First-principles data

Q: What does harmonic transition-state theory on r2SCAN+rVV10//rev-vdW-DF2 give for the reaction of adsorbed Zn(C2H5)2F with adsorbed MoF5 to form adsorbed Mo(C2H5)F5 and Zn(C2H5)F on Mo(110) (remark: the same calculation in rev-vdW-DF2 missed its lab check on barriers; a bond is so stretched that an adsorbate may be little more than its pieces; the barrier may be far too high, as the path may not begin at the reactant's lowest pose; only an estimate, as no saddle converged; a reactant or product has no intact minimum)?
A: The log10 of the forward rate constant in s⁻¹ (200 °C, per site at unit coverages) is 1.2, the log10 of the forward rate constant in s⁻¹ (300 °C, per site at unit coverages) is 3.2 and the log10 of the forward rate constant in s⁻¹ (400 °C, per site at unit coverages) is 4.6.

Q: What does RPBE//rev-vdW-DF2 give for the elementary step COOH* → CO* + OH* on NiSi(111) with mixed Ni/Si termination (remark: not checked against measurements)?
A: The reaction energy (each species adsorbed separately) is -0.87 eV.

Task: estimate the r2SCAN+rVV10 result for copper (111) surface, bare before adsorption, with 18.2 × 10¹⁴ N atoms/cm² adsorbed (surface unit cell of 0.66 nm²) (remark: a rebuilt layer, which a real surface needn't reach; from a provisional projection).
Answer: mean ICOHP of the intact back bonds to Cu before the modification (surface Cu bonded to 2 N of the added atoms) -0.84 eV and mean ICOHP of the intact back bonds to Cu after the modification (surface Cu bonded to 2 N of the added atoms) -0.50 eV

Task: estimate the r2SCAN meta-GGA result for the 99 O atoms in amorphous In-Ga-Zn oxide (In:Ga:Zn = 2:1:1) (defect-free, quenched sample 3) (remark: not checked against measurements; a learned potential made the glass).
Answer: mean initial-state O 1s binding-energy shift (of the 11 bonded to 2 In and 1 Ga, relative to the mean of all) 0.03 eV, mean initial-state O 1s binding-energy shift (of the 3 bonded to 2 In and 2 Ga, relative to the mean of all) 0.31 eV, mean initial-state O 1s binding-energy shift (of the 11 bonded to 2 In, 1 Ga and 1 Zn, relative to the mean of all) 0.15 eV, mean initial-state O 1s binding-energy shift (of the 3 bonded to 2 In and 1 Zn, relative to the mean of all) -0.07 eV, mean initial-state O 1s binding-energy shift (of the 3 bonded to 2 In and 2 Zn, relative to the mean of all) 0.29 eV and mean initial-state O 1s binding-energy shift (of the 9 bonded to 3 In, relative to the mean of all) -0.41 eV